First-principles data

At the PET-OMat-S (machine-learned potential) level, a neutral Na vacancy (next to 4 Bi, 1 Cs and 6 Na) in CsNa5Bi2 (P3m1) (32-atom cell, from the pure elements) shows a formation energy of 0.9 eV. According to HSE12s, BiMgCs (P4/nmm, #129) has a calculated band gap of 1.1 eV. At the HSE06 level, the MoHfSi₄ (110) surface (P4/mmm, #123) (film thickness 6.8 Å) (remark: doubtful: it includes the strain energy of another functional's geometry) shows a surface energy of 2.0 J/m². According to PBEsol, the (100) surface of La2Cr2CSi2 (I4/mmm) (9.9 Å film) has a work function of 3.2 eV.